First-principles data

Formula & System & Theory & Remark & Result \\
\hline
insertion reaction MoOCl3 + SiH2 → MoO(SiH2Cl)Cl2 in the gas phase & - & ωB97X-D3(BJ) & - & Hirshfeld atomic charge q(Mo) in the product 0.64 e; Hirshfeld atomic charge q(Si) in the product 0.20 e \\
insertion reaction MoO2F2 + SiH2 → MoO2(SiH2F)F in the gas phase & - & ωB97X-D3(BJ) & a species has a lower, rearranged form & Hirshfeld atomic charge q(Mo) in the product 0.88 e; Hirshfeld atomic charge q(Si) in the product 0.30 e \\
gas-phase reaction MoH2Cp2 + cyclo[OSiH2OSiH2OSiH2] → MoH(OSiH2OSiH2OSiH3)Cp2 & second reactant: a molecular model of a siloxane ring of three Si; surface modeled: silica & ωB97X-D3(BJ) & - & Hirshfeld atomic charge q(Mo) in the product 0.51 e; Hirshfeld charge q(Si) at the product's reaction site 0.38 e \\
gas-phase oxidative addition MoCp(CO)(NO) + H2 → MoH2Cp(CO)(NO) & - & ωB97X-D3(BJ) & a species has a lower, rearranged form; a species is a high-lying quintet, not what would really form & Hirshfeld atomic charge q(Mo) in the product 0.46 e \\
the gas-phase reaction Mo(cyclo[CH2CHCHCHCHCHCH])(CO)2 + Si(OH)2(OSiH3)2 → MoH(cyclo[CH2CHCHCHCHCHCH])(OSi(OH)(OSiH3)2)(CO)2 & second reactant: a molecular model of a geminal silanol; surface modeled: silica & ωB97X-D3(BJ) & - & Hirshfeld atomic charge q(Mo) in the product 0.42 e \\
gas-phase oxidative addition MoCp2 + NH3 → MoH(NH2)Cp2 & - & ωB97X-D3(BJ) & - & Hirshfeld atomic charge q(Mo) in the product 0.47 e \\
vapor-phase NH3 addition to MoOF4 producing Mo(NH2)(OH)F4 & - & ωB97X-D3(BJ) & - & Hirshfeld atomic charge q(Mo) in the product 1.05 e \\
vapor-phase SiH4 addition to MoOF4 producing Mo(SiH3)(OH)F4 & - & ωB97X-D3(BJ) & a species has a lower, rearranged form & Hirshfeld atomic charge q(Mo) in the product 0.93 e \\